Simulation summary

crystal; space group; system; method; remark; result
rhombohedral LAO; -; platinum substituting for aluminum; HSE; this charge state isn't settled; "nearest-neighbour distance d_NN of Pt (neighbour: O), charge -3 1.93 Å; off-center distance of the Pt dopant, charge state -3 1.06 Å"
low-quartz SiO2 (0001) surface covered with geminal silanols at 9.7 OH groups per nm²; -; "etch step (*O)SiF3 + HBr(g) → *OH + SiBrF3(g) (HBr breaking the last Si-O back bond; once the site has reacted with 1 HF), 1.44 nm² cell"; transition-state theory on HSE06-D3(BJ)//r²SCAN+rVV10; r2SCAN+rVV10 missed its lab check on barriers; "log10(r/s⁻¹) for barrier crossing per vacant site from the gas at 1 Torr and 25 °C -21.9; log10(r/s⁻¹) for barrier crossing per vacant site from the gas at 1 Torr and 250 °C -11.6; log10(r/s⁻¹) for barrier crossing per vacant site from the gas at 1 Torr and 600 °C -6.1; base-10 logarithm of the first-order rate constant in s⁻¹ for reaction of the adsorbed reactant at 25 °C -15.6; base-10 logarithm of the first-order rate constant in s⁻¹ for reaction of the adsorbed reactant at 250 °C -3.7"
wurtzite zinc(II) oxide; P6_3mc, no. 186; ruthenium substituting for zinc, charge +1, spin 5/2, about C3v symmetry, nucleus: O with 3 Zn at 2.02 Å and 1 Ru at 2.05 Å, 2.05 Å from the atom with the most spin, mean of 4 alike; r²SCAN on HSE06 geometries; -; "e²qQ/h for ¹⁷O -0.15 MHz; Voronoi atomic spin population ρ 0.284 electrons"
amorphous phase of In-Ga-Zn-O with 2:1:2 cation stoichiometry; -; "In atom (bonded to 5 O; 3.86 Å from the defect) at interstitial H (charge +1; as a hydroxyl; nearest metals Ga at 2.3 Å, Ga at 2.3 Å, Zn at 2.7 Å, In at 2.8 Å and Zn at 3.0 Å)"; LAK on r²SCAN geometries; "such values missed their lab check, which had only other elements; a learned potential made the glass; the sign means little, as η is near 1"; QCC C_Q for In-115 -197 MHz
gaseous SeMe(NHMe)⁺; -; doublet, cation of: methyl(methylamido)selenium; ωB97X-D3(BJ); -; "Hirshfeld partial charge on selenium 0.47 e; methyl ligand Hirshfeld charge q(Me) 0.18 e; Hirshfeld charge on the methylamido ligand 0.34 e; Hirshfeld spin on Se 0.52; Hirshfeld spin population ρ_s(CH₃) 0.04; Hirshfeld spin population on the methylamido ligand 0.44"
CCHCHCCHC_ads → CHCCHCHC_ads + C_ads on TiSi2(021) (C49 phase, Si surface termination, Miller indices for a < c < b); -; -; optB88-vdW//rev-vdW-DF2; the same calculation in rev-vdW-DF2 missed its lab check; intrinsic activation energy of the surface step, from the adsorbed reactant 1.67 eV
LiNbO3; R3c; LiNbO3-type structure, in compression along [10-10], other stresses relaxed; r²SCAN; -; "lateral strain in the [-12-10] direction at 0.8% axial compression 0.2 %; lateral strain in the [-12-10] direction at 2% axial compression 0.5 %; lateral strain in the [-12-10] direction at 4% axial compression 0.9 %; lateral strain in the [-12-10] direction at 6% axial compression 1.3 %; lateral strain in the [-12-10] direction at 8% axial compression 1.7 %; lateral strain in the [-12-10] direction at 10% axial compression 2.0 %"
AlH3(N(CH3)3) adsorbed on Al/Ni-terminated NiAl(110) precovered with 8.5 CO per nm²; -; 0.94 nm² cell; rev-vdW-DF2; this method missed its lab check on clean surfaces; "binding energy to the surface (negative if bound) -0.83 eV; E_ads − E_ads(clean surface), positive if weaker 1.11 eV"
gaseous IrO2(OH)⁺; -; cation of: hydroxodioxoiridium; ωB97M-V//ωB97X-D3(BJ); -; 2S+1 (ground state) 2
OsAl; Pm-3m; N trapped at a vacancy of Al, N next to 2 Al and 3 Os, one Os atom moved from its own site to a site of Al; r²SCAN; -; "QTAIM atomic charge q(N) -1.67 e; N Bader volume 11.0 Å^3"
pristine copper (111) substrate; -; "surface Cu atom (bonded to 9 Cu, and to O of the adsorbate; 0.1 Å above the adsorbate-free surface's top heavy atom; one of 2 alike) beside intact adsorbed Hf(OMe)4, coverage 1.14 per nm²"; RPBE ΔSCF on r²SCAN+rVV10 geometries; its lab check passed, but had no case like this; "Cu 2p3/2 binding energy (referenced to the Fermi level, calibrated to one measured line) 932.41 eV; Cu 2p3/2 relative binding energy (substrate line set to zero) -0.40 eV"
single W adatom on Ru(1 ML, pseudomorphic)/Rh(111); -; -; RPBE; "not checked against measurements; the added element's arrangement is assumed"; surface migration energy by the hopping mechanism, easiest direction 0.515 eV
ZrSiO4 (zirconium orthosilicate); I4_1/amd, no. 141; interstitial sodium (Na_i) diffusion, path: the lowest for long-range travel along one line, charge +1; HSE; not checked against measurements; "ΔP_min, lowest principal value of the transition-state elastic dipole tensor less the orientational average of the ground-state one (P > 0 for expansion) -1.4 eV; second-largest eigenvalue of the migration dipole tensor P_sad − ⟨P_gs⟩, ground state averaged over its orientations, positive sign for dilation 1.1 eV; highest principal value of the activation elastic dipole tensor (saddle point minus orientation-averaged ground state, positive for expansion) 2.1 eV"
gaseous [MoEt4]2; -; -; PBE0-D3(BJ); a ground state's spin is unsure; "μ 0.04 D; ε_HOMO -5.55 eV; calculated HOMO–LUMO gap 4.57 eV; E_ZPE 1339.3 kJ mol⁻¹; standard molar entropy S°_m(298 K) 881 J/(mol K); harmonic ν̃ of the most intense IR band 3024 cm-1"
the gas-phase reaction ZnMe(dmp) → ZnMe + dmp; -; dmp: 3-dimethylaminopropyl; a collision-limit estimate on ωB97M-V//PBE0-D3(BJ); not checked against measurements; "log10 of an upper bound on the high-pressure rate constant in s⁻¹ at 200 °C -16.3; log10 of an upper bound on the high-pressure rate constant in s⁻¹ at 300 °C -10.0; log10 of an upper bound on the high-pressure rate constant in s⁻¹ at 400 °C -5.6"
InGaZnO4 (IGZO); P2/m, no. 10; interstitial hydrogen, Ga and Zn ordered in rows, charge +1, C1 but nearly Cs symmetry, local vibrational mode: the 3rd highest of 3, a bend or wag of H across its bond to O; HSE06 at r²SCAN's lattice; may lie within the host's longitudinal optical band; harm. freq. 722 cm-1
gaseous WO2Et2; -; name: diethyldioxotungsten; ωB97M-V without VV10//ωB97X-D3(BJ); not checked against measurements; static isotropic electronic polarizability α_iso 14.2 Å^3
isolated neutral Ga–Os diatomic system; -; lowest electronic state found, relative to the separate atoms; scalar-relativistic PBE0; "not checked against measurements; lacks spin-orbit coupling, which matters here"; "energy relative to the separated atoms at R = 1.6 Å 9.683 eV; energy relative to the separated atoms at R = 1.8 Å 1.839 eV; energy relative to the separated atoms at R = 2 Å -1.158 eV; energy relative to the separated atoms at R = 2.2 Å -2.337 eV"
Be-doped tetragonal (P42/nmc) Hf0.5Zr0.5O2 with Be on 9.38% of cation sites and compensating vacancies on 4.69% of O sites; -; stress-free, one quasi-random Zr15Hf14Be3O61 cell; GGA-PBEsol; not checked against measurements; calculated band gap (counting any defect levels) 3.78 eV
gas-phase dissociative ionization e⁻ + SnCl2(NCMe) → SnCl2⁺ + MeCN + 2 e⁻; -; NCMe: acetonitrile; PBE0-D3(BJ)//ωB97X-D3(BJ); not checked against measurements; 0 K thermochemical threshold energy 10.46 eV
SiCl(CH3)2(ads) → SiClCH3(ads) + CH3(ads) on Ir(111); -; -; optB88-vdW//rev-vdW-DF2; not checked against measurements; energy change of the surface reaction, each species adsorbed on its own -0.23 eV
amorphous In-Ga-Zn oxide (In:Ga:Zn = 4:2:3); -; "Zn atom (neighbours O at 1.90, 1.98 and 2.03 Å; H at 1.82 Å; nearest metal Zn at 3.02 Å; 1.82 Å from the defect) at an O vacancy holding one H (charge +1; as H on metal; the missing O was bonded to 2 In and 2 Zn; nearest metals Zn at 1.8 Å, Zn at 1.9 Å, In at 2.0 Å, In at 2.6 Å and In at 3.7 Å)"; HSE06 ΔSCF on r²SCAN geometries; "not checked against measurements; a learned potential made the glass; without the cell's charged background, about 0.2 eV higher per unit of positive charge"; Zn 2p BE shift vs. mean Zn BE of the defect-free film 0.33 eV
monoclinic-phase HfO2(-111) without adsorbates; -; one impact of a neutral 25 eV H atom, incident along the normal, aimed at a point 0.1 Å from the highest Hf atom, on a line that passes 1.69 Å from O at the top and 0.10 Å from Hf 0.9 Å below the top, slab at 0 K; RPBE molecular dynamics; "not checked against measurements; one trajectory, not a mean"; number of substrate bonds left broken 0.00
reaction Ru(dmbd)(CO)3* + O* → Ru(CO)3* + CH3C(CH2)C(CH2)(CH3)O* on Ru(10-11); -; dmbd: 2,3-dimethylbutadiene; rev-vdW-DF2; a much lower path may exist; "r(Ru···C) of the scissile bond in the transition structure 3.57 Å; TS C···O distance (bond formation) 1.79 Å; absolute value of the transition-state imaginary frequency, frozen slab 287 cm-1; net QTAIM charge on the adsorbate in the transition state -1.88 e; E_ZPE(TS) − E_ZPE(IS) -0.01 eV"